First-principles data

O vacancy with added N near the amorphous SiO2/amorphous InGaZnO4 interface, a-InGaZnO4 side of interface 1, d = 6.4 Å / HISS (remark: one site in one model; the defect moves or rebonds away from this site; includes a wider rearrangement of the stack; an unsure charge correction; the same calculation in HSE06 missed its lab check) / ε(+5/+4) − E_VBM, a-InGaZnO4: 1.77 eV